DFT results

CsGeSbI6 [P312], keeping the TlGeSbI6 lattice by DFT (PBEsol) (remark: without LO-TO splitting) => highest zone-center phonon 175 cm⁻¹
CuAl2-type CuIn2 by hybrid DFT (HSE06) => volume 19.9 Å³ per atom